Simulation summary

r2SCAN+rVV10 with HSE06 band edges gives the MgB$_7$(010)/Sb$_2$Se$_3$(100) heterojunction a valence band offset E$_v$(MgB$_7$) − E$_v$(Sb$_2$Se$_3$) of 0.559 eV and a conduction band offset E$_c$(MgB$_7$) − E$_c$(Sb$_2$Se$_3$) of 1.37 eV.
r2SCAN+rVV10 with HSE06 band edges gives the SnO(001)/Ba$_2$ZnN$_2$(001) heterojunction a valence band offset E$_v$(SnO) − E$_v$(Ba$_2$ZnN$_2$) of 0.0236 eV and a conduction band offset E$_c$(SnO) − E$_c$(Ba$_2$ZnN$_2$) of -0.918 eV.